Simulation summary

Q: What does PBE give for Mg<sub>Ag</sub> in rocksalt AgCl (Fm-3m, #225) (1 in 16)?
A: The calculated widest gap near the Fermi level is 0.978 eV and the calculated gap between filled and empty levels is 0.000 eV.
In the lab, undoped AgCl (Fm-3m) shows a band gap of 3.2 eV (indirect).

Q: What does HSE06@PBE give for P<sub>Al</sub><sup>×</sup> (site 1 of 5) in In<sub>2</sub>Al<sub>5</sub>PAs<sub>6</sub> (P1, #1) (28-atom cell) (remark: doubtful)?
A: The calculated widest gap near the Fermi level is 0.487 eV.

Q: What does HSE06 give for a neutral C vacancy in Si5C3 (P-43m) (32-atom cell)?
A: The calculated widest gap near the Fermi level is 0.637 eV and the calculated gap between filled and empty levels is 0.637 eV.

Q: What does rSCAN give for Se substituting for As (site 1 of 4) in GaAlAs2 (Cm) (under -0.8% of biaxial strain in the (100) plane ({0001} on the underlying hexagonal axes), 12.5% Se)?
A: The calculated widest gap near the Fermi level is 1.077 eV and the calculated gap between filled and empty levels is 0.000 eV.

Task: estimate the HSE06 result for SnSi<sub>6</sub>C<sub>7</sub> (R3m, #160).
Answer: calculated widest gap near the Fermi level 1.488 eV and calculated gap between filled and empty levels 1.488 eV

Task: estimate the RPBE result for Ge<sub>Ga</sub> in ordered AgGa<sub>0.5</sub>Al<sub>0.5</sub>Se<sub>2</sub> (I-4, #82) (1 in 4).
Answer: calculated widest gap near the Fermi level 0.432 eV and calculated gap between filled and empty levels 0.000 eV

Task: estimate the PBEsol result for w-BN (P6<sub>3</sub>mc, #186).
Answer: calculated widest gap near the Fermi level 4.948 eV and calculated gap between filled and empty levels 4.948 eV
In the lab, BN (hexagonal, P63/mmc) shows a band gap of 6.4 eV (approximate).

Task: estimate the HSE03 result for Va<sub>O</sub><sup>×</sup> (site 3 of 4) in GeTi<sub>2</sub>VO<sub>8</sub> (Cmm2, #35) (24-atom cell) (remark: doubtful).
Answer: calculated widest gap near the Fermi level 1.265 eV

Q: What does r2SCAN give for Vac<sub>Zn</sub><sup>×</sup> in ordered Zn<sub>0.25</sub>Cd<sub>0.75</sub>S (P-43m, #215) (32-atom cell) (remark: doubtful: the moment doesn't fit the electron count, so bands are partly filled on this k-mesh)?
A: The calculated widest gap near the Fermi level is 1.794 eV and the calculated gap between filled and empty levels is 0.000 eV.

Q: What does PBE0@PBE give for Te<sub>Se</sub><sup>×</sup> in MoSeTe (P-3m1, #164) (under +1.2% of biaxial strain in the (0001) plane (on the ordered crystal's own axes), 24-atom cell)?
A: The calculated widest gap near the Fermi level is 1.528 eV and the calculated gap between filled and empty levels is 1.528 eV.

Q: What does PBE give for YScInN<sub>3</sub> (P3m1, #156)?
A: The calculated widest gap near the Fermi level is 1.148 eV and the calculated gap between filled and empty levels is 1.148 eV.

Task: estimate the PW91 result for ordered MgS<sub>0.5</sub>Te<sub>0.5</sub> (Cm, #8).
Answer: calculated widest gap near the Fermi level 1.893 eV and calculated gap between filled and empty levels 1.893 eV

Q: What does LDA give for K<sub>2</sub>SnO<sub>3</sub> (Pnma, #62)?
A: The calculated widest gap near the Fermi level is 2.244 eV and the calculated gap between filled and empty levels is 2.244 eV.

Task: estimate the SCAN result for Vac<sub>Sc</sub><sup>×</sup> (site 3 of 3) in YSc<sub>3</sub>InN<sub>5</sub> (Cm, #8) (30-atom cell) (remark: doubtful: the moment doesn't fit the electron count, so bands are partly filled on this k-mesh).
Answer: calculated widest gap near the Fermi level 1.331 eV and calculated gap between filled and empty levels 0.000 eV

Q: What does PBE give for Vac<sub>Sr</sub><sup>×</sup> in SrCa<sub>2</sub>F<sub>6</sub> (I4/mmm, #139) (36-atom cell)?
A: The calculated widest gap near the Fermi level is 6.920 eV and the calculated gap between filled and empty levels is 0.000 eV.

Q: What does HSE06 give for a 2D sheet of MnSb<sub>2</sub>F<sub>12</sub>?
A: The calculated widest gap near the Fermi level is 4.655 eV, the calculated gap between filled and empty levels is 4.655 eV and the largest spin moment on one atom is 4.651 μB.